Computed values

r²SCAN run on asymmetric high-angle Σ27 GB in fcc Rh (35.4°) with (1 -4 1) and (-11 -4 5) terminating planes and interstitial C, site ranked 67 of 129 by stability with a machine-learned interatomic potential (1 = most stable), 1.09 solute atoms/nm² finished: shortest carbon-rhodium distance = 1.96 Å, Bader charge on the carbon solute = -0.60 e, volume of the Voronoi polyhedron around the C solute = 8.1 Å^3